First-principles data

* cubic TiS2: B1WC calculated widest band gap in the vicinity of the Fermi level 0.361 eV, calculated ε(lowest unoccupied) − ε(highest occupied) 0.361 eV; vs lab value: TiS2 (C6, P-3m1): optical gap 0.7 eV (298 K, Ti1+xS2, x near 0)
* monoclinic MgCd2Cl6 (C2/m), two-dimensional crystal, 3 layers: rVV10 effective mass of electrons 0.41 m_e
* HfTi3Se8 (P-3m1): DFT (LDA) (remark: doubtful: it includes the strain energy of another functional's geometry) E_mix (ref. HfSe2 and TiSe2, both P-3m1) 14.05 meV atom⁻¹
* orthorhombic Ni4Zn3Ge (Fmmm): DFT (LDA) calculated E_gap 0.0 eV